compound	symmetry	system	functional	distance from the Au atom to its nearest neighbour, P (charge -2) [Å]	displacement of the Au atom from the lattice site (charge -2) [Å]
InAl3P4	P-43m	Au on In's site, an ordered alloy	HSE06 hybrid DFT	2.44	0.01